Formula	Space group	System	Functional	Remark	Result	experimental value
B₄CrTi	P6/mmm, No. 191	-	HSEsol	-	V/N 7.7 Å³ per atom	-
Bi2InGaC2O2	P3m1	on the lattice of Y2InGaC2O2	r²SCAN	-	calculated E_g (direct) 1.322 eV	-
AgCo₃Ni₂Ta₂	Cmmm, No. 65	-	r²SCAN	-	B_0 227 GPa	-
β-zinc pyrophosphate	-	-	LC-ωPBE	-	calculated VBM–CBM gap 11.63 eV	-
PbSe₄SnZn₂	R3m, No. 160	-	PBEsol	-	E_form -0.42 eV/atom	-
Ba2BiTaO6	C2/m	-0.75% uniaxial strain along [001]	HSE06	-	distance from tantalum to the furthest atom in its first coordination sphere 1.995 Å; average strain perpendicular to the loading direction 0.259 %	-
CsGe₂LaO₆	P4/mmm, No. 123	-	r²SCAN	-	electronic DOS in a window of about ±0.2 eV centered on the Fermi energy 0.089 states/eV per atom	-
Zr2FeSi2	C2/m	-1% uniaxial strain along [001]	HSE06	-	V/N 15.7 Å³ per atom	-
BiTi	P6₃/mmc, No. 194	relaxed from the NiAs structure type	HSE06	-	calculated VBM–CBM gap 0.00 eV	-
B₃NbTa	Amm2, No. 38	+1.5% strain along [010], no Poisson relaxation	PBEsol	-	electronic DOS in a window of about ±0.2 eV centered on the Fermi energy 0.266 states/eV per atom; E_strained − E_unstrained 2.989 meV per atom; axial stress under uniaxial loading (tensile positive) 7.292 GPa	-
NiPdSi₄Ti₂	Pm, No. 6	-	r²SCAN	-	V/N 13.6 Å³ per atom	-
C₃Ge₁₀Pb	Imm2, No. 44	-	r²SCAN	doubtful	electronic DOS in a window of about ±0.4 eV centered on the Fermi energy 0.227 states/eV per atom	-
F₅InMg	C2/c, No. 15	-	PBEsol	-	V/N 13.2 Å³ per atom	-
CdNi₇	Fm3̄m, No. 225	at the lattice parameters of Ni₇Zn	r²SCAN	doubtful	Voigt–Reuss–Hill shear modulus 104.4 GPa; Young's modulus E in the Hill approximation 276.9 GPa; elastic modulus C11 343.2 GPa; elastic modulus C12 227.0 GPa; elastic modulus C44 154.4 GPa; Poisson's ratio from the Hill-averaged bulk and shear moduli 0.326	-
AgScSe₂	P3̄m1, No. 164	(101̄0) biaxial strain, ε = +0.75%	LDA	-	calculated E_g (direct) 1.146 eV	-
L10 IrNb	-	ε_[001] = -1%, uniaxial	PBEsol	doubtful: two programs disagree under PBEsol	optical constant n at 589 nm 4.388; absorption index k at 589 nm 3.213	-
BCaRu₂Si₂	P4/mmm, No. 123	-	PBEsol	-	electronic DOS in a window of about ±0.2 eV centered on the Fermi energy 0.327 states/eV per atom; Voigt–Reuss–Hill shear modulus 104.7 GPa; Young's modulus E in the Hill approximation 259.1 GPa; elastic modulus C11 393.3 GPa; elastic modulus C12 107.3 GPa; elastic modulus C13 54.76 GPa	-
Al₂S₃ (aluminum sulfide)	Pna2₁, No. 33	-	r²SCAN	-	ρ 2.732 g/cc; ⟨d_NN⟩ 2.282 Å; length of lattice vector a 6.136 Å; b lattice parameter 10.47 Å; unit-cell parameter c 11.36 Å; mean distance between the S site and its first-shell neighbors 2.411 Å	Al2S3 (wurtzite, P63mc): density 2.55 g/cm³
BGa₃InP₅	R3m, No. 160	-	MACE-MPA-0 (machine-learned potential)	-	V/N 20.1 Å³ per atom	-
S₄Se₂Sn₂V	Cm, No. 8	spin-paired calculation	LDA	-	electronic DOS in a window of about ±0.4 eV centered on the Fermi energy 0.493 states/eV per atom	-
O₄ScY	Cm, No. 8	+1% biaxial strain parallel to (001), zero out-of-plane strain	HSE06	-	m_e* 1.37 mₑ	-
As₃Mg₄Rb	P4/mmm, No. 123	at the lattice parameters of RbMg₄Sb₃	PBEsol	-	calculated VBM–CBM gap 0.79 eV	-
Cu9Hg2Ge	P4/mmm	on the lattice of Cu9Zn2Ge	HISS	-	electronic DOS in a window of about ±0.4 eV centered on the Fermi energy 0.173 states/eV per atom	-
Nb₃S₄Se₄Ti	P3m1, No. 156	-	rVV10	without LO-TO splitting	top zone-centre optical mode 354 1/cm	-
NiO₈V₃	Cm, No. 8	-	r²SCAN+rVV10	-	calculated VBM–CBM gap 0.00 eV	-
F₆Mg₂Pb	P3̄1m, No. 162	-	LDA	-	B_0 85 GPa	-
GeMo₃Si₅	C2, No. 5	-	HSE06	-	V/N 13.4 Å³ per atom	-
HfOSc₂	P6₃/mmc, No. 194	-	MACE-MPA-0 (machine-learned potential)	without LO-TO splitting	top zone-centre optical mode 357 1/cm	-
AlAu3O6	P-1	-	MACE-MPA-0+D3(BJ) (machine-learned potential)	-	lowest q = 0 optical phonon frequency ν_opt (minus sign if imaginary) 99.58 1/cm	-
MoO₈V₂	Cmm2, No. 35	ε_[100] = +0.75%, uniaxial	DD-r²SCANH	-	calculated VBM–CBM gap 2.23 eV	-
Sr2CaBi2	Cmc21	+1% biaxial strain in the (001) plane	PBEsol	-	V/N 36.7 Å³ per atom	-
Cd₂SeTe	P3m1, No. 156	-	r²SCAN	-	V/N 32.0 Å³ per atom	-